NaCl-type GaAs by PET-MAD-S 1.6 (machine-learned potential) → speed of sound (longitudinal, polycrystalline) 4.502 km/s, speed of sound (shear waves, polycrystal) 2.358 km/s, elastic-constant Debye temperature TD 294.9 K; vs expt.: GaAs (F-43m): longitudinal speed of sound 5.24 km/s, transverse speed of sound 3.35 km/s (300 K), Debye temperature 345 K